{"formula": "alpha-cristobalite SiO₂ (101) surface carrying 4.9 × 10¹⁴ single silanols/cm²", "case": "band of the bend of OH bonded to Hf and Si (one mode per cell) at the reacting site after the step Hf-O-H* + TiCl4 → Hf-O-TiCl3* + HCl (earlier: HfCl4 binds at O-H and loses Cl as HCl, then H2O replaces the grafted group's Cl with OH, releasing HCl (three times)), lateral cell size 1.6 nm²", "xc": "DFT (PBEsol)", "remark": "not checked against measurements; the product may have lower forms", "infrared intensity I_⊥ (per cell, field perpendicular to the surface plane) [km/mol]": 170}